Calculated properties

Formula  Space group  Case  Method  Remark  Result
tetragonal GeO2  -  F_O–N_O complex, charge +1, spin 1/2, about C2v symmetry, nucleus: N with 3 Ge at 1.89 to 1.97 Å, part of the defect and with the most spin  HSE06  -  smallest-magnitude principal value of the ¹⁴N hyperfine tensor -6.82 MHz; nitrogen-14 hyperfine interaction tensor eigenvalue with the middle absolute value -7.08 MHz; ¹⁴N HFC tensor principal value of greatest magnitude 121 MHz; part of the ¹⁴N hyperfine constant a_iso due to core-electron spin polarization -43.7 MHz
ZrB2  P6/mmm  dissolved Cd, chemical potentials bounded by the elemental phases or spontaneous vacancy formation, competing compounds not considered  r²SCAN  not checked against measurements; may not be converged with the cell's size; this route is in doubt  equilibrium Ea for interstitial diffusion from the ground-state site, Zr-rich 10.96 eV; equilibrium Ea for interstitial diffusion from the ground-state site, B-rich 13.31 eV
Rh(CH2CHCH2)3 adsorbed on Rh(111) precovered with 10.2 O per nm²  -  1.57 nm² cell  r²SCAN+rVV10//rev-vdW-DF2  the same calculation in rev-vdW-DF2 missed its lab check on clean surfaces; an adsorbed state may be short-lived; it may split as it lands; the slab's lower magnetic state isn't used; it binds differently on the clean surface  change in adsorption energy relative to the clean surface (positive = weaker binding) 0.37 eV
wurtzite GaN  P63mc  Li on Ga's site next to interstitial Li, charge +1, spin 1, about Cs symmetry, nucleus: Ga with 4 N at 1.91 to 2.00 Å and 1 Li at 2.48 Å, 2.0 Å from the atom with the most spin  HSE06  the isotropic part lacks core polarization  principal value of A(⁶⁹Ga) closest to zero -43.0 MHz; ⁶⁹Ga A-tensor eigenvalue of intermediate magnitude -47.3 MHz; gallium-69 hyperfine parameter along the principal axis of strongest coupling -48.1 MHz
neutral Si–O bond hydrolysis in SiF3–OSiH3 (SiO2 cluster model) in water  -  model with 4 extra explicit waters, reacting associatively in pure water  ωB97M-V/C-PCM//B3LYP-D4  this method missed its lab check  Gibbs free energy of activation ΔG‡ at 25 °C for the greatest climb from the reactants or any previously reached minimum 39.6 kJ/mol; log10 of the Eyring rate constant per bond (s⁻¹) in pure water at 25 °C 5.9
gas-phase ligand-exchange reaction TiH3I + AlH3 → TiH4 + AlH2I  -  -  ωB97X-D3(BJ)  -  length of the reacting Ti–I bond in the first reactant 2.51 Å; BO_Mayer(Ti–I) of the reacting bond in reactant 1 1.20; Hirshfeld partial charge on the Ti atom of the first reactant 0.46 e; second reactant's reacting Al–H bond length 1.59 Å; Mayer bond order of the second reactant's reacting aluminum–hydrogen bond 0.95; Hirshfeld charge on Al in the second reactant 0.49 e
solid Er(C11H20N2)(C11H19N2)3 (C11H20N2 has SMILES CC(C)(C)c1cc(C(C)(C)C)[nH]n1, C11H19N2 has SMILES CC(C)(C)c1cc(C(C)(C)C)[n-]n1)  -  molecular crystal, space group P21/c, 4 formula units per primitive cell  PBE0-D4//rev-vdW-DF2  the same calculation in rev-vdW-DF2 missed its lab check on differences between like compounds  sublimation energy excluding zero-point and thermal contributions 154.6 kJ/mol; ΔH_sub(298 K) estimated as ΔE_static − 2RT 149.7 kJ/mol; van der Waals (D4) contribution to the static-lattice sublimation energy 196.2 kJ/mol
CH3CH(CH3)OH* → CH3CH(CH2)OH* + H* on Mo(110) precovered with 10.7 O/nm²  -  in-plane cell area 1.12 nm²  r²SCAN+rVV10//rev-vdW-DF2  the same calculation in rev-vdW-DF2 missed its lab check on clean surfaces' barriers; the layer has a lower arrangement that the search missed; the barrier may be too high, as the path starts above the reactants' lowest state; any barrier to entering the layer is left out  energy of the activated complex relative to the reactant in the gas phase -0.05 eV
gaseous GaEt2  -  name: diethylgallium  G0W0@ωB97X-D3(BJ)//ωB97X-D3(BJ)  not checked against measurements  binding energy of occupied level 13 counted down from the HOMO, degenerate levels counted once 23.7 eV; binding energy of occupied level 14 counted down from the HOMO, degenerate levels counted once 23.8 eV; binding energy of occupied level 15 counted down from the HOMO, degenerate levels counted once 25.5 eV
interstitial F in the subsurface of Si-terminated PtSi(011)  -  with b < a < c, 5.1 F/nm² adsorbed layer (4 per cell), its most weakly bound atom at the lowest-energy site at depths up to 2.37 Å, the rest of the layer staying on the surface  rev-vdW-DF2  this method missed its lab check on pure metals  E_rel with respect to F_ads 3.31 eV
Al on Zn's site near the interface of amorphous Al2O3 on ZnO(11-20)  -  z = 2.3 Å into ZnO, with z = 0 at interface 1  TASK  one site in one model; shallow levels aren't counted  q (E_VBM ≤ EF ≤ E_CBM, ZnO) 1 e
Si-Ge bond breaking by OH⁻(aq) in SiGe modeled as a SiF3-Ge(GeH3)3 cluster  -  3 additional explicit H₂O, etchant at 1 mol L⁻¹, associative reaction path  ωB97M-V/SMD//B3LYP-D4  this method missed its lab check; rough, as its top isn't a saddle; ωB97M-V's barriers for Ge and SiGe are far above those from measured etch rates  gas-phase electronic contribution to the activation free energy at 25 °C -22.8 kJ/mol; solvation part of ΔG_act (continuum model, T = 25 °C) -2.1 kJ/mol; zero-point vibrational energy (ZPVE) contribution to the Gibbs energy of activation at 25 °C 6.3 kJ/mol; thermal enthalpy term ΔH‡_therm of the Gibbs energy of activation at 25 °C 0.2 kJ/mol; entropy term (-TΔS) of the free energy barrier at 25 °C 55.8 kJ/mol
ordered Ga0.75Al0.25P  P-43m  As_Al center, chemically ordered alloy  r²SCAN with HSE06 band edges  -  zero-phonon line (ZPL) for hole capture at q = 0 1.31 eV; dFC (hole capture, initial charge state 0) 0.14 eV; mean phonon energy of the q → q + 1 hole-capture transition with q = 0 35 meV; lower-bound estimate of the Huang–Rhys parameter S for hole trapping in charge state 0 3.9; crossing-point barrier for nonradiative multiphonon hole capture by the center in charge state 0 2.51 eV; spectral width of the emission at T = 300 K (h⁺ capture, initial q = 0) 0.21 eV
NbN  Fm-3m  under [100] uniaxial compressive stress  r²SCAN  in r2SCAN the structure is unstable, or nearly so, even before it's strained  stored elastic energy at 27% strain in compression 4403.3 meV/atom; stored elastic energy at 28% strain in compression 4823.4 meV/atom
splitting of Si(CH3)(OH)2–OSiH3 (a cluster mimicking low-k organosilica) at the Si–O bond by HF under aqueous conditions  -  2 additional explicit H₂O, etchant at 1 mol L⁻¹, associative reaction path  B3LYP-D4/C-PCM  this method missed its lab check  free energy difference at 25 °C between the two points that fix the ωB97M-V barrier (upper minus lower) 82.3 kJ/mol
SiMe3(NMe2) adsorbed on bare WC(0001), ending in W  -  coverage 1.14 per nm², intact  r²SCAN+rVV10  at best metastable, as a reacted form is lower in r2SCAN+rVV10  slab deformation energy 0.11 eV; adsorbate deformation energy 0.40 eV; adsorbate-slab interaction energy, excluding deformation energies -1.81 eV; adsorption energy contribution from nonlocal vdW correlation -0.77 eV
layered hexagonal (held flat) ZnS with Ca on 4.17% of the cation sites  -  stress-free, one quasi-random Zn46Ca2S48 cell  HSE06 on r²SCAN+rVV10 geometries  not checked against measurements  ΔE vs. wurtzite (B4) 307.6 meV per formula unit
tungsten interfacial diffusion at the coincidence-lattice interface of Ru(0001) against Ti-terminated TiN(111)  -  domain-matched at 16:13 surface unit cells, 13.9° twist, TiN carrying strains of 0.3% and 0.3%  RPBE  the same calculation in r2SCAN missed its lab check; an idealized interface  activation energy for migration of the W–vacancy pair on Ru sites along [2-1-10] 2.53 eV; activation energy for migration of the W–vacancy pair on Ru sites along [01-10] 2.53 eV
(001)Si/SiO2 structure  -  O atom (bonded to 2 Si at 1.59 to 1.66 Å with an angle of 152°; 3.5 Å from the defect's centre; 0.7 Å into the Si from the interface) at P on Si's site with added H (charge +2; 2.7 Å into the Si from the interface) in a stack  HSE06 ΔSCF  atoms' shifts narrowly missed their lab check; one small model of the interface  O 1s chemical shift relative to the same atom in the absence of the defect 1.39 eV
sapphire (Al2O3)  -  Ga_Al–Vac_O complex, overall spin moment 1 μB when the defect charge is +1, 0 μB when it is 0  r²SCAN + one-dimensional multiphonon theory with HSE06 coupling  one charge is never the lowest (negative U); such values missed their lab check badly, and real capture can be far faster  σp(T = 300 K) for direct multiphonon capture of a hole at a defect of charge 0 3.6e-17 cm²
the reaction Ir(CH2CHCH2)(CO)3* → Ir(CH2CHCH)(CO)3* + H* on Ir(111) precovered with 3.1 CH2CHCH2 per nm²  -  1.61 nm² cell  RPBE//rev-vdW-DF2  the barrier may be far too high, as the path may not begin at the reactant's lowest pose; it binds differently on the clean surface  ΔETS relative to the clean surface (gas-phase reference for both) 2.26 eV
amorphous Ga-Zn-O with Ga:Zn = 1:2  -  Zn atom (bonded to 5 O; 3.85 Å from the defect) at an O vacancy holding one H (charge +1; as H on metal; the missing O was bonded to 1 Ga and 3 Zn; nearest metals Zn at 1.7 Å, Zn at 2.3 Å, Zn at 2.5 Å, Zn at 2.6 Å and Ga at 3.3 Å)  r²SCAN  such values missed their lab check; a learned potential made the glass; includes a lasting rearrangement of the glass  ⁶⁷Zn quadrupole coupling C_Q (eQV_zz/h) 22.7 MHz; quadrupole asymmetry parameter η 0.77
nitrogen-containing SiO2 on the ±(0001) surfaces of 4H-SiC  -  C atom (bonded to 4 Si at 1.79 to 1.86 Å; 2.7 Å from the defect's centre; 1.6 Å into the 4H-SiC from the interface at the Si face (0001) of 4H-SiC) at interstitial H (charge 0; spin moment 1 μB; 1.1 Å into the amorphous SiO2 from the interface at the Si face (0001) of 4H-SiC) in a stack  HSE06 ΔSCF  atoms' shifts narrowly missed their lab check; one small model of the interface; the mean of any spin-split line  C 1s binding energy shift with respect to the average in the interior of defect-free 4H-SiC -0.73 eV
H2 adsorbed on the Si-terminated TaSi2(10-12) surface precovered with 11.8 Si atoms/nm²  -  in-plane cell area 1.53 nm²  optB88-vdW//rev-vdW-DF2  the same calculation in rev-vdW-DF2 missed its lab check on clean surfaces  adsorption energy E_ads (negative = bound) -0.09 eV; change in adsorption energy relative to the clean surface (positive = weaker binding) -0.02 eV